DFT results

Formula & Case & Functional & Remark & Substitutional silver energy relative to the most stable silver state there [eV] & Relative energy of the substitutional Ag–vacancy pair on Cu sites, referenced to the most stable Ag state there [eV] \\
\hline
interfacial diffusion of Ag along the N-terminated Cu(111)–TiN(111) coincidence boundary & 4:3 surface unit cells, twist angle 30°, in-plane strain in TiN of -2.4% and -2.4% & RPBE & the same calculation in r2SCAN missed its lab check; an idealized interface & 0.00 & 0.05 \\